Calculated properties

formula & symmetry & theory & remark & energy of mixing from NaTl3Br4 and NaK3Br4 in the Cmmm structure [meV/atom] \\
\hline
NaKTl$_{2}$Br$_{4}$ & Cmmm & AM05 & doubtful: it includes the strain energy of another functional's geometry & -4.578 \\
NaK$_{2}$TlBr$_{4}$ & Cmmm & LAK & - & -8.804 \\